PBEsol run on MnPd4Pt (C2/m), +3% biaxial strain in the (001) plane finished: lattice parameter a = 4.881 Å, b lattice parameter = 8.440 Å, cell parameter along the c axis = 4.654 Å, theoretical density = 12.50 g/cc, nearest-neighbor distance averaged over all atoms = 2.711 Å, shortest bond length from Pt to its first coordination sphere = 2.712 Å